First-principles data

CsLiNpCl$_{6}$ in P$\bar{3}$1c, no. 163 was studied in r²SCAN+U, where its field gradient Vzz (Cs) equals -5.80 ×10²¹ V/m², its field gradient's asymmetry (Cs) equals 0.00, its quadrupole coupling size (Cs) equals 0.481 MHz, its highest NQR line (Cs) equals 0.103 MHz, its field gradient Vzz (Li) equals -0.009 ×10²¹ V/m² and its field gradient's asymmetry (Li) equals 0.00.

Ti3Co2Cu in P4/mmm was studied in r²SCAN, where its magnetisation equals 0.14 T and its spin polarisation at Fermi level equals 39 %.

Cu$_{7}$Ag in P4/mmm, no. 123 was studied in r²SCAN, where its reflectance (450 nm) equals 58 %, its reflectance (550 nm) equals 67 %, its reflectance (633 nm) equals 73 % and its reflectance (650 nm) equals 75 %.

CsRbMnF$_{5}$ in Pmmm, no. 47 was studied in r²SCAN+U shifted to the HSE06 gap, where its refractive index at 589 nm (along a) equals 1.44, its refractive index at 589 nm (along b) equals 1.48 and its refractive index at 589 nm (along c) equals 1.48.